Computed values

[DFT (r2SCAN)] niobium vanadium oxide (NbVO5) (P4/nmm) (remark: doubtful): hole mass (harmonic mean over directions) = 2.027 m_e
[DFT (r2SCAN)] As4SSc4Zn (R3m): hole mass (harmonic mean over directions) = 2.138 m_e
[DFT (r2SCAN)] yttrium scandium indium nitride (YSc2In2N5) (R3m), +0.5% uniaxial strain along [0001]: hole mass (harmonic mean over directions) = 0.435 m_e, energy relative to the unstrained cell = 0.282 meV/atom, uniaxial stress, positive in tension = 1.703 GPa
[HSE06+D3] N2O (Pnma) (remark: doubtful): hole mass (harmonic mean over directions) = 3.884 m_e
[BEEF-vdW] lead mercury zinc telluride (PbHgZn2Te4) (P3m1): hole mass (harmonic mean over directions) = 0.589 m_e, median energy of the optical transitions = 3.141 eV
[SCAN+rVV10] Al3AuO6 (P-1), at 2 GPa: hole mass (harmonic mean over directions) = 2.082 m_e
[MVS] Rb2Cd2PBi (P4mm) (remark: doubtful): hole mass (harmonic mean over directions) = 0.424 m_e
[DFT (r2SCAN)] tin tungsten oxide (SnWO5) (C2), +2% uniaxial strain along [010]: hole mass (harmonic mean over directions) = 3.135 m_e, energy relative to the unstrained cell = 2.002 meV/atom, uniaxial stress, positive in tension = 2.952 GPa
[rev-vdW-DF2] Bi2Ge2S2Te3 (R3m), -0.8% biaxial strain in the (0001) plane: hole mass (harmonic mean over directions) = 0.403 m_e, energy relative to the unstrained cell = 0.931 meV/atom, mean in-plane stress, positive in tension = -0.624 GPa
[rVV10] C10H6Cl2N2S2 (P-1) (remark: doubtful): hole mass (harmonic mean over directions) = 6.330 m_e
[DFT (r2SCAN)] γ-Ge3N4 (Fd-3m), -2.4% biaxial strain in the (110) plane, other dimensions held: hole mass (harmonic mean over directions) = 0.871 m_e, median energy of the optical transitions = 8.975 eV, energy relative to the unstrained cell = 25.05 meV/atom, mean in-plane stress, positive in tension = -17.12 GPa
[DFT-PBEsol] Al4B3P7 (Imm2): hole mass (harmonic mean over directions) = 0.316 m_e